Simulation summary

monoclinic Sc₂V₂O₇ in C2/m, No. 12, in the ferromagnetic phase
functional: SOGGA
heat of formation: -2.93 eV/atom

triclinic NbCrPt₁₄ in P-1, No. 2
functional: DFT (r2SCAN)
heat of formation: -0.29 eV/atom

hexagonal Hf₆RuTeSe in P-6, No. 174
functional: DFT (PBEsol)
heat of formation: -0.59 eV/atom

trigonal CsHgScCl₆ in P312, No. 149
functional: SCAN
heat of formation: -1.85 eV/atom

CTe2 in Pnma
functional: BEEF-vdW
heat of formation: 0.99 eV/atom

trigonal ordered WPtSe₂.₅Te₁.₅ in P3m1, No. 156
functional: hybrid DFT (HSE06)
remark: doubtful: it includes the strain energy of another functional's geometry
heat of formation: -0.17 eV/atom

monoclinic CoCu₁₁ in C2/m, No. 12
functional: DFT (r2SCAN)
heat of formation: 0.04 eV/atom

tetragonal ordered In₀.₅Ga₀.₃₇₅Al₀.₁₂₅Sb in P-4m2, No. 115
functional: DFT (PBEsol)
heat of formation: -0.08 eV/atom

cubic AlYAu₂ in Fm-3m, No. 225
functional: DFT (PBEsol)
heat of formation: -0.74 eV/atom

rhombohedral ordered Mg₀.₂₅Cd₀.₅Zn₀.₂₅Te in R3m, No. 160, R3m ordered phase, 20% dissimilar pairs
functional: DFT (PBEsol)
heat of formation: -0.48 eV/atom

cubic LiVPtHg in F-43m, No. 216
functional: DFT (LDA)
heat of formation: -0.19 eV/atom

hexagonal SrPdAl in P-62m, No. 189
functional: PET-OMat-S (machine-learned potential)
heat of formation: -0.57 eV/atom

cubic Mn₄CoCu₇Al₄ in P-43m, No. 215
functional: TM
remark: doubtful: it includes the strain energy of another functional's geometry
heat of formation: -0.16 eV/atom

Ir3Rh3Pt2Al8 in Fmm2, Fmm2 order with 43% unlike pairs
functional: DFT (PBEsol)
heat of formation: -0.99 eV/atom

Fe2Ni in Immm
functional: DFT (r2SCAN)
remark: doubtful: it relaxed to a cell whose proportions differ from the given one's by over 8%
heat of formation: -0.04 eV/atom

cubic PdAu₄Ag in F-43m, No. 216
functional: SevenNet-l3i5 (machine-learned potential)
heat of formation: 0.08 eV/atom

tetragonal NiCo₆Al in P4/mmm, No. 123
functional: DFT (LDA)
remark: doubtful: it includes the strain energy of another functional's geometry
heat of formation: -0.06 eV/atom

CsLaTe2 in P63/mmc
functional: hybrid DFT (HSE06)
remark: doubtful: it includes the strain energy of another functional's geometry
heat of formation: -1.71 eV/atom

rhombohedral Mg₃Al₂Se₆ in R3, No. 146
functional: hybrid DFT (HSE06)
heat of formation: -1.21 eV/atom

trigonal La₃YAl₂O₉ in P3m1, No. 156
functional: DFT (r2SCAN)
heat of formation: -3.22 eV/atom

rhombohedral Mg₄Pt₂PdCu in R-3m, No. 166
functional: DFT (r2SCAN)
heat of formation: -0.68 eV/atom

SnPb5Se5Te in P3m1
functional: PET-MAD-S 1.6 (machine-learned potential)
heat of formation: -0.61 eV/atom

tetragonal ordered V₃Al₀.₅Ga₀.₅ in P-4m2, No. 115
functional: DFT (r2SCAN)
heat of formation: -0.21 eV/atom

cubic CoAuAgIn in F-43m, No. 216
functional: BLYP
remark: not the ground state
heat of formation: 0.20 eV/atom